Simulation summary

We ran r²SCAN on Ti3VO8 in C222 (-3% uniaxial strain along [100]) and found that its largest on-site spin moment is 0.943 μ_B, its strain-induced change in total energy is 4.373 meV/atom and its σ_uniaxial (tensile > 0) is -3.659 GPa.
We ran SevenNet-l3i5 (machine-learned potential) on AuCu9In2 in P3m1 and found that its elastic stiffness c44 is 32.18 GPa.
We ran LDA on Ba2TiSnO6 in P4/mmm (+0.5% biaxial strain in the (001) plane) (remark: doubtful) and found that its direction-averaged hole mass m_h (harmonic mean) is 1.148 m_e.
When AsBGaP in R3m is calculated with LDA, the average DOS within approximately ±0.2 eV of the Fermi level is 0.065 states/eV per atom.
We ran PBE on Ru2B3 in P63/mmc and found that its average DOS within approximately ±0.2 eV of the Fermi level is 0.209 states/eV per atom.
When MoAg in R-3m is calculated with PBEsol (remark: doubtful), the mean Fermi velocity ⟨v_F⟩ is 5.735 10⁵ m/s.
When ordered Ga0.75Al0.25P0.5As0.5 in Cm (+0.75% uniaxial strain along [001]) is calculated with HSEsol, the calculated direct gap E_g,dir is 1.757 eV.
We ran HSE06 on Cl2Ti in P-3m1 (at 1 GPa) and found that its calculated band gap E_g is 0.00 eV.